Computed values

VOTe [Pmn2₁, No. 31] / RPBE / theoretical energy band gap 0.0 eV
lead indium oxide Pb₃In₂O₆ [I4/mmm, No. 139] / r²SCAN / theoretical energy band gap 1.6 eV